Calculated properties

Calculations on a C atom (in C4H10NSi; bonded to 2 H and Si, and to 2 Ti of the surface) of reacted SiMe2(NMe2)2 (split into C4H10NSi (on Ti), 2 × H (on Ti) and C2H6N (on Ti)) on bare (0001)-oriented titanium surface (coverage 0.84 × 10¹⁴ cm⁻²) with r2SCAN+rVV10 (remark: other products may be lower) yield a shortest C-H bond distance of 1.10 Å, a d_max(C–H) of 1.21 Å, a d_C-Si of 1.96 Å, a min. C-Ti bond length (to surface) of 2.15 Å, a distance from C to the farthest surface Ti atom bonded to it of 2.24 Å and a vertical offset Δz from the highest non-H atom of the pre-adsorption surface of 1.4 Å.

Calculations on a C atom (bonded to 3 H and N; C-N 1.49 Å) of intact adsorbed Ta(NMe2)5 on fluorinated monoclinic HfO₂(1̄11) with a surface F density of 18.3 × 10¹⁴ cm⁻² (coverage 0.76 × 10¹⁴ cm⁻²) with r2SCAN+rVV10 (remark: the surface is metastable, as it has a lower form; a bond of the surface opens) yield a shortest C-H bond distance of 1.09 Å, a d_max(C–H) of 1.10 Å and a vertical offset Δz from the highest non-H atom of the pre-adsorption surface of 1.8 Å.

Calculations on a C atom (in C6H18N3Ti; bonded to 3 H and N; one of 6 alike) of the adsorbed product of the step Ti(NMe2)4 → Ti(NMe2)3* + NMe2* on clean InP(110) slab (coverage 0.68 × 10¹⁴ cm⁻²) with r2SCAN+rVV10 (remark: the product may have lower forms) yield a shortest C-H bond distance of 1.09 Å, a d_max(C–H) of 1.10 Å, a d_C-N of 1.48 Å and a vertical offset Δz from the highest non-H atom of the pre-adsorption surface of 2.6 Å.

Calculations on a C atom (in CH3O; bonded to 3 H and O) of reacted HCHO (turned into CH3O (with H from the slab, on Si)) on Si0.5Ge0.5(100)-(2×1), with one H on each dimer atom (coverage 0.82 per nm²) with r2SCAN+rVV10 (remark: one random arrangement of the alloy; other products may be lower) yield a shortest C-H bond distance of 1.09 Å, a d_max(C–H) of 1.10 Å, a d_C-O of 1.42 Å and a vertical offset Δz from the highest non-H atom of the pre-adsorption surface of 1.8 Å.

With r2SCAN+rVV10, we obtain for a C atom (bonded to 3 H and C; 1.8 Å above the adsorbate-free surface's top heavy atom) of intact adsorbed Ti(OiPr)4 on bare β-Si3N4(0001) (coverage 0.67 per nm²) (remark: the surface is metastable, as it has a lower form) a shortest C-H bond distance of 1.09 Å, a d_max(C–H) of 1.13 Å and an internuclear distance of the carbon-carbon bond of 1.52 Å.

With r2SCAN+rVV10, we obtain for a C atom (bonded to 3 H and N; one of 4 alike) of intact adsorbed SiMe2(NMe2)2 on amorphous Al2O3 with 7.2 F per nm² (coverage 0.90 per nm²) (remark: one small patch, and a learned potential made the glass; the surface is metastable, as it has a lower form) a shortest C-H bond distance of 1.09 Å, a d_max(C–H) of 1.10 Å, a d_C-N of 1.49 Å and a vertical offset Δz from the highest non-H atom of the pre-adsorption surface of 1.0 Å.

With r2SCAN+rVV10, we obtain for a C atom (bonded to 2 H, C and Ga; C-C 1.53 Å, C-Ga 2.05 Å; one of 2 alike) of intact adsorbed GaEt3 on bare (0001)-oriented cobalt surface (coverage 1.19 × 10¹⁴ cm⁻²) (remark: at best metastable, as a reacted form is lower) a shortest C-H bond distance of 1.10 Å, a d_max(C–H) of 1.13 Å and a vertical offset Δz from the highest non-H atom of the pre-adsorption surface of 2.6 Å.

Calculations on a C atom (in C6H18HfN3; bonded to 3 H and N; one of 6 alike) of the adsorbed product of the step S-H* + Hf(NMe2)4 → S-Hf(NMe2)3* + HNMe2 on Ge(100)-(2×1) with every dimer capped by one SH and one H, the SH groups aligned on one side of the row (coverage 0.78 × 10¹⁴ cm⁻²) with r2SCAN+rVV10 (remark: the product may have lower forms) yield a shortest C-H bond distance of 1.09 Å, a d_max(C–H) of 1.10 Å, a d_C-N of 1.44 Å and a vertical offset Δz from the highest non-H atom of the pre-adsorption surface of 4.4 Å.